crystal; case; theory; remark; ¹¹⁵In hyperfine A-tensor eigenvalue with the smallest absolute value [MHz]; ¹¹⁵In A-tensor principal component (middle in magnitude) [MHz]; largest-magnitude principal component of the indium-115 hyperfine interaction [MHz]
bixbyite In₂O₃; germanium–nitrogen defect pair (Ge(In)–N(O)), charge +1, spin 1/2, on the In site with 6 O at a mean 2.18 Å, about C1 symmetry, nucleus: In with 6 O at 2.12 to 2.29 Å, 4.06 Å from the atom with the most spin; HSE06; "this charge is never the stable one; the isotropic part lacks core polarization"; -11.4; -11.9; -12.0